Calculated properties

Within r²SCAN+rVV10, K2AgIn3Se6 (space group #15) is found to have a computed Eg of 1.58 eV.

C6H12CoN8O8 (space group #2) was studied in r²SCAN+rVV10, where its computed Eg equals 1.60 eV.

Within HSE, AgInSiS4 (space group #82) is found to have a computed Eg of 2.91 eV.

Within r²SCAN, HfCu6Zn6 (space group Immm) is found to have a computed Eg of 0.00 eV.

Ag2HgICl3 (space group Cm) was studied in HSE, where its computed Eg equals 2.15 eV.

Within HSE, beta-RbSmMo2O8 (remark: 4f levels left out) is found to have a computed Eg of 5.11 eV.

MgIrF6 (space group #148) was studied in r²SCAN, where its computed Eg equals 0.48 eV.

Within HSE, KLi2SnF8 (space group #2) is found to have a computed Eg of 4.30 eV.

Within HSE, LiP5 (space group Pna21) is found to have a computed Eg of 1.98 eV.

Within HSE, C5H5Cl2Ru (space group #15) is found to have a computed Eg of 2.21 eV.

Within HSE, Sr3ZnGe2 (space group Pnma) is found to have a computed Eg of 0.00 eV.

Zn3MnSe4 (space group #215) was studied in r²SCAN, where its computed Eg equals 1.76 eV.